* MgO10P2Ti2 in P21/c: r2SCAN √⟨u_a²⟩ of Mg at 298 K 0.087 Å, square root of the b-axis mean-square displacement of Mg at 298 K 0.073 Å, rms displacement of Mg along c at 298 K 0.082 Å, √⟨u_a²⟩ of Ti at 298 K 0.063 Å, square root of the b-axis mean-square displacement of Ti at 298 K 0.065 Å, rms displacement of Ti along c at 298 K 0.064 Å